Simulation summary

Q: What does PET-OMat-S (machine-learned potential) give for In₄Au₂Ni in R3̄m?
A: The lowest zone-centre optic mode frequency (negative when imaginary) is 48.45 1/cm.

Task: estimate the DFT-PBEsol result for W2MnRu in Fm-3m.
Answer: lowest zone-centre optic mode frequency (negative when imaginary) 91.29 1/cm

Q: What does DFT-r2SCAN give for ZnCd₂S₂Se in Imm2?
A: The lowest zone-centre optic mode frequency (negative when imaginary) is 52.78 1/cm, the orientation-averaged phonon thermal conductivity at 300 K is 9.171 W/m·K and the lattice thermal conductivity (κ_xx + κ_yy + κ_zz)/3 at 300 K with one isotope per element is 9.480 W/m·K.

Task: estimate the PET-OMat-S (machine-learned potential) result for ZnPtNbLi in F4̄3m.
Answer: lowest zone-centre optic mode frequency (negative when imaginary) 170.1 1/cm